Calculated properties

At the rev-vdW-DF2 level, interstitially dissolved O in the subsurface region of CoSi2(110) terminated by Co and Si (areal oxygen concentration 1.2 nm⁻², lowest-energy configuration with the atom 2.15–4.3 Å below the surface) shows a greatest distance moved by a host atom of 0.55 Å and a host-lattice strain energy of 1.75 eV.
According to r2SCAN+rVV10, H-passivated Ge(111) (one H per top Ge atom) in which 0.8 H/nm² have been swapped for Cl (surface unit cell of 1.25 nm²) (remark: this method missed its lab check on level shifts) has a vacuum level shift relative to the unmodified surface, referenced to the electrostatic potential deep in the slab of 0.31 eV.
At the r2SCAN+rVV10 level, the reaction Hf* + 4 F* + 4 HNMe2(g) → Hf vacancy + Hf(NMe2)4(g) + 4 HF(g) at a top Hf atom (originally bonded to 6 F) on HfF4 (amorphous) (surface unit cell of 1.39 nm²) (remark: this method missed its lab check on which materials etch; one site of one small amorphous model) shows a ΔE_rxn per atom removed (overall reaction) of 7.77 eV.
According to rev-vdW-DF2//r2SCAN+rVV10, the reaction SiH2(g) + H* → SiH3* (insertion in a surface bond) at a surface N atom on H-covered GaN(000-1) surface (3/4 ML H, 1.05 nm² supercell) (remark: not checked against measurements) has a barrier height referenced to the adsorbed state of 2.79 eV and a reverse reaction barrier of 3.16 eV.
At the CCSD(T)//ωB97X-D3(BJ) level, the gas-phase dissociative electron attachment e⁻ + GeMe3(NMe2) → GeMe2(NMe2)⁻ + CH3 (remark: not checked against measurements) shows a thermochemical threshold at 0 K of 2.00 eV.
At the DFT-r2SCAN level, an H atom (neighbours Zn at 1.66 Å (which has 3 O), Zn at 1.72 Å (3 O); nearest O at 2.77 and 2.97 Å) at an O vacancy holding one H (charge +1; as H on metal; the missing O was bonded to 1 Ga and 3 Zn; nearest metals Zn at 1.8 Å, Zn at 2.0 Å, Zn at 2.3 Å, Ga at 2.9 Å and Zn at 3.4 Å) in amorphous In-Ga-Zn oxide (In:Ga:Zn = 2:1:3) (remark: such values missed their lab check, which had only other elements; a learned potential made the glass) shows a ²H quadrupolar coupling constant (C_Q) of 0.047 MHz and an EFG asymmetry parameter η of 0.84.
According to r2SCAN+rVV10//rev-vdW-DF2, CH3CH(CH3)CH(CH3)CH3* on Al/Ru-terminated RuAl(110) (remark: the same calculation in rev-vdW-DF2 missed its lab check; the slab's lower magnetic state isn't used) has an adsorption energy, with more negative values meaning stronger binding of -0.89 eV and a ΔEf [CH4(g)/H2(g) reference] of 2.70 eV.
According to r2SCAN molecular dynamics, one impact of a neutral 15 eV Ar atom on Cl:Si0.5Ge0.5(100)-2×1 with one terminal Cl on each of the two atoms of every dimer (θ = 0°, impact point 0.1 Å from the topmost atom, Cl, trajectory 0.10 Å from Cl sitting 2.0 Å above the top and 0.75 Å from top-level Ge, T = 0 K, depth measured downward from the host's top atom, negative above it) (remark: one trajectory, not a mean) has a depth of the incident particle at 81 fs of -4.19 Å.
At the transition-state theory on RPBE with PBEsol's prefactor level, a single ruthenium adatom at the W-substituted A step (square microfacet) of Ru(0001), W in every third edge site (remark: the same calculation in r2SCAN+rVV10 missed its lab check on barriers; the added element's arrangement is assumed) shows a hopping rate per path along the step edge, at its foot, at 25 °C of 5.9e-09 s⁻¹, a hopping rate per path along the step edge, at its foot, at 100 °C of 9.7e-05 s⁻¹, a hopping rate per path along the step edge, at its foot, at 250 °C of 6.2 s⁻¹ and a hopping rate per path along the step edge, at its foot, at 400 °C of 2900 s⁻¹.
At the r2SCAN ΔSCF on r2SCAN+rVV10 geometries level, a Zn atom (in HOZn; bonded to O, and to 2 O of the surface) of the adsorbed product of the step O-ZnEt* + H2O → O-Zn(OH)* + C2H6 (earlier: ZnEt2 binds at O-H and loses Et as C2H6) on hydroxylated bixbyite In2O3(111), with 3.4 bridging OH per nm² (coverage 0.56 per nm²) (remark: not checked against measurements; the product may have lower forms) shows a chemical shift of the Zn 2p3/2 binding energy relative to Zn bonded to 2 C in gaseous ZnEt2 of -1.71 eV, an initial-state part of the Zn 2p3/2 shift (relative to Zn bonded to 2 C in gaseous ZnEt2) of -1.10 eV and a final-state (screening) part of the Zn 2p3/2 shift (relative to Zn bonded to 2 C in gaseous ZnEt2) of -0.61 eV.
At the DFT-HSE06 level, the Sc-vacancy pair (Sc_Al–V_Al) in AlN (aluminum nitride) (charge -1, spin 1, about Cs symmetry, nucleus: Al with 4 N at 1.87 to 1.89 Å, 1.89 Å from the atom with the most spin, mean of 2 alike) (remark: the isotropic part lacks core polarization) shows a principal ²⁷Al hyperfine coupling of smallest magnitude of -11.0 MHz, an intermediate-magnitude principal component of A(²⁷Al) of -12.9 MHz and an aluminum-27 A-tensor principal value with the largest magnitude of -13.3 MHz.
According to LAK with a full core hole on r2SCAN geometries, an O atom (neighbours Ga at 1.81 Å (which has 4 O), Ga at 1.86 Å (4 O), Ga at 2.11 Å (5 O)) in a-In-Ga-O (cation ratio In:Ga = 1:5) (pristine structure from quench run 6, 1 eV line broadening, absolute energy scale set by the measured peak of ZnO) (remark: such values missed their lab check; a learned potential made the glass) has an O K-edge XANES onset energy at σ = 0.25 Mb of 532.53 eV, a centre of gravity of the oxygen K-edge X-ray absorption spectrum over 528–548 eV of 539.09 eV, a photon energy of the 1st of 3 absorption maxima at the oxygen K edge of 534.2 eV, an E_peak (O K-edge XAS, 2nd of 3 peaks) of 539.7 eV and an O K-edge photoabsorption peak location (no. 3 of 3) of 544.8 eV.
According to RPBE, Sb_4 cluster on the clean distorted cubic TaN(100) surface (lowest total energy among the structures sampled, no cluster-surface reaction) (remark: the same calculation in r2SCAN+rVV10 missed its lab check; a soft, vacancy-free slab, unlike the real crystal) has a binding energy per atom relative to isolated adatoms (positive = bound) of 0.50 eV and an energy required to detach a single atom from the cluster onto the bare surface as an isolated adatom of 0.78 eV.
At the DFT-HSE06 level, the Cl-H pair (Cl_S–H_i) in tungstenite (tungsten disulfide) in P63/mmc (2H polytype, at the measured lattice, charge 0, Cs symmetry, local vibrational mode: the 2nd highest of 6, a bend or wag of H across its bonds to W and Cl) shows an ω_harm of 795 cm-1.
At the r2SCAN with semicore states level, a Zn atom (bonded to 4 O at 1.87 to 2.04 Å) in a-Ga-Zn-O (cation ratio Ga:Zn = 2:1) (no defects, quench #6) (remark: such values missed their lab check; a learned potential made the glass) shows an electric quadrupole interaction constant C_Q(⁶⁷Zn) of -23.7 MHz.
According to DFT-HSE06, Fe replacing B in c-boron nitride (overall spin moment 0 μB when the defect charge is +1, 1 μB when it is 0, metastable arrangement when it is 0) (remark: a lower electronic state was found) has an ε(+/0) − Ev of 1.99 eV and an Ec − ε(+/0) of 3.80 eV.
At the DFT-HSE06 level, Os replacing Al in α-alumina in R-3c (most stable geometry for each charge state) (remark: the supercell may bias an open shell's anisotropy; not checked against measurements) shows a lowest eigenvalue of the elastic dipole tensor in charge state +1, with the Fermi level at the VBM (positive for lattice expansion) of 7.6 eV, a median eigenvalue of Pij for q = +1 and EF = Ev (positive = lattice expansion) of 10.1 eV and a P1 in the +1 charge state for EF = Ev (elastic dipole principal values ordered P1 ≥ P2 ≥ P3, positive for dilatation of the crystal) of 16.6 eV.
According to r2SCAN+rVV10 on r2SCAN geometries, zinc interstitial in amorphous SiOCN with 11% hydrogen (charge state +2, EF at midgap, averaged over the lowest-energy site of each cell) (remark: not checked against measurements; the glass is a bond-switching model) has an E_sol (ref. bulk Zn) of 3.10 eV and a solution energy relative to a free Zn atom of 1.41 eV.
At the DD-r2SCAN level, F on O's site next to Zn on Ga's site in beta-Ga2O3 in C2/m (in its lowest form at each charge) (remark: not checked against measurements) shows an ε(+/0) − Ev of 1.24 eV, a pressure dependence of the (+1/0) level above EV, d(ET − EV)/dP of -11 meV/GPa and a ∂(E_CBM − ε(+1/0))/∂P of 56 meV/GPa.
According to RPBE on r2SCAN+rVV10 geometries, a shorted KNbO3-based FeCAP (P4mm phase, (001) orientation) with Ag(001) electrodes (17 cation planes thick, ending in NbO2, fcc Ag strained to fit the film, started as one domain, polarity named as it started) (remark: the same calculation in HSE06 missed its lab check; the film split into two opposed domains, so its polarization and field are only means; sensitive to the k-mesh; carriers spilled into the film in r2SCAN+rVV10, so barriers and fields reflect a pinned band edge, not the interface; rough, as the potential in the film isn't linear) has an EC − EF at the interface that the polarisation points away from of -0.49 eV, an electron barrier Φe at the interface with positive bound polarization charge of -0.45 eV, a hole Schottky barrier height with polarization pointing away from the interface of 2.09 eV and a hole SBH at the interface on the head side of the polarization vector of 2.05 eV.
According to r2SCAN+rVV10, an N atom (in C7H19N2Sn; bonded to 2 C and Sn, and to Zn of the surface; one of 2 alike) of the adsorbed product of the step O-H* + Sn(iPr)(NMe2)3 → O-Sn(iPr)(NMe2)2* + HNMe2 on hydroxylated wurtzite ZnO(0001) (5.6 bridging OH/nm²) (adsorption density 0.92 nm⁻²) (remark: the slab has an unscreened polarization field; the product may have lower forms) has a N–C bond length of 1.46 Å, a N–Sn bond length of 2.17 Å, a N–Zn bond length to the surface of 2.19 Å and a height above the topmost non-hydrogen atom of the adsorbate-free surface of 1.0 Å.
At the r2SCAN on r2SCAN+rVV10 geometries level, reacted AlHMe2 (split into CH3Al (on F) and CH4 (with no bond to the surface)) on fluorinated monoclinic HfO2(-111) surface (18.3 F/nm²) (adsorption density 0.76 nm⁻²) (remark: the surface is metastable, as it has a lower form; other products may be lower) shows a vacuum level with the adsorbate relative to that of the adsorbate-free surface of -0.95 eV.
At the LC-ωPBE-D3(BJ)/SMD//B3LYP-D4 with no outer waters level, [Ti(H2O)6]³⁺(aq) + C6H5O7³⁻(aq) ⇌ [Ti(C6H6O7)(OH)(H2O)2](aq) + 3 H2O (ligand, in any protonation state: citrate) (remark: the same calculation in ωB97M-V/SMD missed its lab check; the method's mean absolute error on like measurements is 10.4 log units) shows a lg K for complex formation at 25 °C of 34.9.
At the transition-state theory with Eckart tunneling on ωB97M-V//ωB97X-D3(BJ) level, the gas-phase formation of GeH3SiCl3 and H2 from GeH4 and SiHCl3 by silylation (remark: not checked against measurements) shows a log₁₀ of the rate coefficient in cm³ molecule⁻¹ s⁻¹ at 100 °C in the high-pressure limit of -52.3, a log₁₀ of the rate coefficient in cm³ molecule⁻¹ s⁻¹ at 200 °C in the high-pressure limit of -44.1, a log₁₀ of the rate coefficient in cm³ molecule⁻¹ s⁻¹ at 300 °C in the high-pressure limit of -38.8 and a log₁₀ of the rate coefficient in cm³ molecule⁻¹ s⁻¹ at 400 °C in the high-pressure limit of -34.9.
According to DFT-r2SCAN, H_i defect in amorphous In-Al-Zn oxide, cation ratio In:Al:Zn = 3:1:2 (H bound to In/Zn at 1.79/1.86 Å, q = -1, no O closer to H than the one at 2.28 Å) (remark: a learned potential made the glass; this method's wavenumbers just missed their lab check) has a harmonic ν_max of H of 1670 cm-1 and a Bader charge of H of -0.44 e.
At the DFT (LDA) level, rutile TiO2 with 2 Sc for Ti and 1 O vacancy in 24 formula units (lowest arrangement found, stress-free, space group P1, the ideal rutile cell's axes a ≤ b, single domain at 0 K and fixed strain) (remark: the same calculation in r2SCAN+rVV10 missed its lab check; the cell is polar, so this may be a frozen ferroelectric's response; undoped rutile TiO2 comes out much too soft) shows a lowest principal static dielectric constant of 104, an intermediate principal component of the diagonalized static dielectric tensor of 202 and a maximum principal static relative permittivity of 307.
At the DFT-HSE06 level, a Si atom (bonded to 3 C at 1.87 to 1.93 Å and 1 Si at 2.44 Å; 2.1 Å from the defect's centre; 0.7 Å into the 4H-SiC from the interface) at an O vacancy with added H (charge +1; 0.7 Å into the amorphous SiO2 from the interface) in a stack of SiO2 on 4H-SiC(11-20) (remark: one small model of the interface; the passivant doesn't stay bonded at the defect) shows an IAO partial charge on Si in the ground state of 0.78 e.
At the HISS level, near-interfacial C_i defect in an a-Al2O3/a-InGaZn4O7 stack (5.7 Å into the amorphous InGaZn4O7 from interface 2, bonded to 3 O at charge +4, bonded to 1 In + 2 O at charge +2, Fermi level at the VBM of amorphous InGaZn4O7, against graphite) (remark: one site in one model; includes a wider rearrangement of the stack; not converged with the cell's size; its depth differs with its charge; not checked against measurements) shows a defect formation energy in charge state +3 of -4.64 eV.
At the HSE06 on r2SCAN+rVV10 geometries level, a free-standing Hf0.5Zr0.5O2 slab (parent phase: polar orthorhombic Pca21, orientation: (001), cation layers: 6) (polar axis ∥ c, alternating Hf/Zr planes, 1 NH3 added per face per 26 Å², +/− faces from as-cut P) (remark: not checked against measurements; the film left that phase as it relaxed, and what it became depends on the search; rough, as the bare film leaves this phase) shows a binding energy per adsorbed NH3 relative to the pristine film (negative for favorable binding) of -0.816 eV.
According to r2SCAN+rVV10 on rev-vdW-DF2 geometries, an ordered monolayer of the alkyne C12H5F17 (R-C≡CH → RCC* + ½ H2, R = 1H,1H,2H,2H-perfluorodecyl) on bare Al(111) (remark: not checked against measurements; a thicker slab binds a little more weakly; a small difference, which magnifies errors) has a grafting energy per additional molecule between grafting densities of 2.42 and 2.90 nm⁻² (negative = favourable) of -0.9 eV and a grafting energy per additional molecule between grafting densities of 2.90 and 3.63 nm⁻² (negative = favourable) of -1.0 eV.
According to rev-vdW-DF2, WSe2 (tungsten diselenide) in P63/mmc (2H, uniaxial tensile stress along [10-10]) (remark: not checked against measurements) has an ε_eng at peak tensile stress of 27.5 %.
At the CCSD(T)//ωB97X-D3(BJ) level, the gas-phase electron-impact dissociative ionization e + TiCl3(NCO) → TiCl2(NCO)⁺ + Cl + 2e (remark: not checked against measurements; some of this molecule's thresholds have a large triples correction) shows a thermochemical threshold at 0 K of 12.59 eV.